First-principles data

tetragonal germanium disulphide (I-42d) | r2SCAN | ε∞ (r2SCAN) 5.32
tetragonal Th(SO4)2 (I4/m) | r2SCAN | ε∞ (r2SCAN) 2.75
scheelite SrWO4 (I41/a) | r2SCAN | ε∞ (r2SCAN) 3.29
hexagonal Pb2CdF6 (P-62m) | r2SCAN | ε∞ (r2SCAN) 3.52
cubic Hg4SeF6 (Fd-3m) | r2SCAN | ε∞ (r2SCAN) 4.20
Al2AsP (I-42d) | r2SCAN | ε∞ (r2SCAN) 7.76
tetragonal thallium(I) pertechnetate (I4_1/amd) | r2SCAN | ε∞ (r2SCAN) 3.32
double perovskite Ba2LuNbO6 | r2SCAN | ε∞ (r2SCAN) 4.53
fergusonite LuNbO4 (C2/c) | r2SCAN | ε∞ (r2SCAN) 4.62
hexagonal Rb4Sr(O2)3 (P-6) | r2SCAN | ε∞ (r2SCAN) 2.56
NaB2F7 (P1) | r2SCAN | ε∞ (r2SCAN) 1.62
cubic Hg3Te2Cl2 (I2_13) | r2SCAN | ε∞ (r2SCAN) 6.70
CaGa2Se4 (Cccm) | r2SCAN | ε∞ (r2SCAN) 6.34
orthorhombic NaCuTe (Pnma) | r2SCAN | ε∞ (r2SCAN) 8.41
Cs2HBr (R-3m) | r2SCAN | ε∞ (r2SCAN) 2.68
K2TiP2 (I-42d) | r2SCAN | ε∞ (r2SCAN) 9.88
tetragonal Li2CuTaSe4 (P-42m) | r2SCAN | ε∞ (r2SCAN) 4.21
Fr3Bi2Cl9 (R3m) | r2SCAN | ε∞ (r2SCAN) 3.24
CsLiS (P213) | r2SCAN | ε∞ (r2SCAN) 3.73
RbBiSe2 (R-3m) | r2SCAN | ε∞ (r2SCAN) 8.05
tetragonal caesium azide (I4/mcm) | r2SCAN | ε∞ (r2SCAN) 2.61
tetragonal BiOCl (P4/nmm) | r2SCAN | ε∞ (r2SCAN) 5.58
orthorhombic disodium disilicate (Ccc2) | r2SCAN | ε∞ (r2SCAN) 2.24
monoclinic CsSbS2 (C2/c) | r2SCAN | ε∞ (r2SCAN) 4.34
orthorhombic Ti2Si3O10 (Fdd2) | r2SCAN | ε∞ (r2SCAN) 3.41
Sr2Sb2O2Se3 (C2/c) | r2SCAN | ε∞ (r2SCAN) 7.61
orthorhombic CsCuHfSe3 (Cmcm) | r2SCAN | ε∞ (r2SCAN) 7.48
Sr2Bi2O2Se3 (C2/m) | r2SCAN | ε∞ (r2SCAN) 8.42
monoclinic KSbS2 (C2/c) | r2SCAN | ε∞ (r2SCAN) 5.32
triclinic Sr2BC2N2(CN) (P1) | r2SCAN | ε∞ (r2SCAN) 4.93
tetragonal Pb5O4S (P4/nmm) | r2SCAN | ε∞ (r2SCAN) 7.12
inverse spinel dimagnesium titanate (Imma) | r2SCAN | ε∞ (r2SCAN) 3.87